Simulation summary

At the PBEsol level, monoclinic H1 K1 S1 [P2_1/m] (-2.4% (001) biaxial strain) shows a volume of 21.5 Å³/atom.